{"compound": "amorphous mixed oxide of indium, gallium and zinc in the atomic proportions 1:4:1", "system": "Ga atom (neighbours O at 1.84, 1.85 and 1.99 Å; H at 1.56 Å; nearest metal Ga at 2.99 Å; 1.56 Å from the defect) at an O vacancy holding two H (charge 0; as two H on metals; the missing O was bonded to 2 Ga and 1 Zn; nearest metals Ga at 1.8 Å, Ga at 2.4 Å, Zn at 2.6 Å, Ga at 3.0 Å and Ga at 3.6 Å)", "method": "r²SCAN", "remark": "such values missed their lab check; a learned potential made the glass; includes a lasting rearrangement of the glass", "C_Q(⁷¹Ga) [MHz]": 26.6, "electric field gradient asymmetry parameter": 0.77}